Compound & Symmetry & Theory & Total magnetic moment per atom [Bohr magnetons per atom] \\
\hline
LaPd3H4 & Pm-3m, No. 221 & DFT (r2SCAN) & 0.00 \\